First-principles data

At the DFT-r2SCAN level, an O atom (neighbours Ga at 1.88 Å (which has 4 O), Ga at 1.92 Å (3 O), Zn at 1.98 Å (4 O), Zn at 2.19 Å (4 O); 2.12 Å from the defect) at an O vacancy (charge 0; the missing O was bonded to 1 In, 1 Ga and 1 Zn; nearest metals Ga at 1.5 Å, Zn at 1.8 Å, In at 1.8 Å, In at 3.4 Å and Zn at 3.4 Å) in amorphous InGaZnO4 (cooled at 3 K/ps) (remark: not checked against measurements; a learned potential made the glass; with the core hole its sign may differ) shows an initial-state oxygen 1s core-electron binding energy minus its mean value in the film without defects of 0.43 eV and an initial-state ΔBE(O 1s) vs. the same atom without the defect of 0.61 eV.